Ge2Si7C (space group R3m), (11-20) surface, 3.7 Å film | r2SCAN | computed VBM–CBM gap: 0.30 eV
Hf$_3$C$_2$ (space group No. 166), (11$\bar{2}$0)-oriented surface, 9.8 Å thick film | HISS | mean density of states in a window of roughly ±0.2 eV centred on E$_F$: 0.469 states/eV per atom
ordered Ga$_{0.5}$Al$_{0.5}$Sb (space group No. 122), (110)-oriented surface, 17.4 Å thick film | MS0 | valence band maximum below the vacuum level: 4.85 eV
Ti$_3$Cu$_2$Al (space group No. 123), neutral antisite titanium on the aluminum sublattice (TiAl), 24-atom simulation cell | PBEsol | mean density of states in a window of roughly ±0.4 eV centred on E$_F$: 1.121 states/eV per atom
Sr$_3$Ti$_2$RuO$_9$ (space group No. 65), substitutional vanadium on the titanium site, 1-in-4 replacement | r2SCAN (remark: doubtful) | mean density of states in a window of roughly ±0.4 eV centred on E$_F$: 0.125 states/eV per atom | electron spin polarization in an energy window around E$_F$: -78.21 % | net spin magnetic moment per cell: 3 μB | highest spin moment of any atom: 1.122 μB
FePd$_2$Zn, (110) film, approximately 8 Å thick, with Ga on the outermost Zn sites | vdW-DF-cx (remark: doubtful) | mean density of states in a window of roughly ±0.2 eV centred on E$_F$: 0.660 states/eV per atom | electron spin polarization in an energy window around E$_F$: -60.95 %
rutile TiO$_2$ | vdW-DF-cx | bulk modulus B: 228 GPa [experimental value: bulk modulus 210.6 GPa (rutile, 298 K, Reuss value from single-crystal elastic constants)]
Mg$_4$PdAu$_2$, (0001) film, about 15 Å thick, orientation given in the ordered crystal's axes, with silver in place of the outermost magnesium | r2SCAN | mean density of states in a window of roughly ±0.2 eV centred on E$_F$: 0.350 states/eV per atom
Hf$_2$ZrSn$_2$S$_{10}$ (space group No. 8) | r2SCAN50+SOC | computed maximum gap around the Fermi energy: 3.627 eV | computed energy gap between occupied and unoccupied states: 3.627 eV
Mn$_5$FeGe$_3$ (space group No. 193), neutral iron vacancy defect (VFe), 36-atom simulation cell | PBEsol+DMFT | largest long-lived d-shell local moment in the paramagnetic state: 3.076 μB | largest equal-time local magnetic moment of any d shell: 3.353 μB
ordered Cd$_{0.2}$Hg$_{0.8}$S$_{0.2}$Te$_{0.8}$ (space group No. 44) | r2SCAN | formation energy per atom: -0.27 eV atom⁻¹
ordered Ga$_{0.75}$Al$_{0.25}$As$_{0.25}$Sb$_{0.75}$ (space group No. 25), substitutional silicon on the gallium site (SiGa) (next to 4 Sb), 1-in-12 replacement | r2SCAN | substitution energy: 1.60 eV